r²SCAN predicts that MgMoPt6 [P4/mmm] has an electronic density of states N(EF) with SO coupling of 0.51 per eV per atom. r²SCAN gives Pt₃Pd₂Rh₃ [C2/m] an electronic density of states N(EF) with SO coupling of 1.56 per eV per atom. r²SCAN gives CaAu4Ge [Pmma] an electronic density of states N(EF) with SO coupling of 0.35 per eV per atom. r²SCAN gives GaZn₂Au₄Mg [R3̄m] an electronic density of states N(EF) with SO coupling of 0.24 per eV per atom.